- LaRu2B2 [Fddd]: DFT (r2SCAN) cell volume per atom 15.1 Å³/atom
- Mg2YNbO6 [R3]: SevenNet-0 (machine-learned potential) cell volume per atom 12.1 Å³/atom